DFT results

With r2SCAN+rVV10, we obtain for the reaction O-SiMe3* + Ta(NMe2)5 → O-Ta(NMe2)4* + SiMe3(NMe2) (inhibitor's displacement; following O-H* + SiMe3(NMe2) → O-SiMe3* + HNMe2; the grafted Si is bonded to one O of the surface) on α-cristobalite SiO2(101) with 4.9 single silanols per nm² (1.63 nm² cell) (remark: the saddle covers only part of the step) a Bader partial charge of the reacting oxygen atom at the transition state of -1.60 e, a Bader partial charge of the reacting silicon atom at the transition state of 2.94 e, a Bader partial charge of the reacting tantalum atom at the transition state of 2.60 e and a Bader partial charge of the reacting nitrogen atom at the transition state of -1.40 e. Calculations on the etch step *AlF + *O + HF(g) + HF(g) → *AlF-F + *O-H + HF(g) (HF splitting its H-F bond over AlF and O, with a second HF as the proton's relay) on a-Al2O3 surface at a coverage of 7.2 F nm⁻² (at a site with one Al that starts bonded to F at 1.78, O at 1.80, O at 1.88, O at 1.88 and O at 1.88 Å, 1.11 nm² cell) with r2SCAN+rVV10 (remark: one patch of a glass that a learned potential made; one site of one small amorphous model; the surface is metastable, as it has a lower form; charges from the smooth valence density) yield a Bader effective charge of the reacting O atom at the reaction's saddle point of -1.60 e and a Bader effective charge of the reacting Al atom at the reaction's saddle point of 2.54 e.